Within r2SCAN+U+rVV10, monoclinic Cl$_2$F$_2$FeTl$_2$ (space group C2/m) is found to have an energy above the hull (EAH) of 23 meV atom⁻¹, a volumetric mass density of 6.32 g/cm3 and an E$_{form}$ (SOC) of -1.673 eV/atom.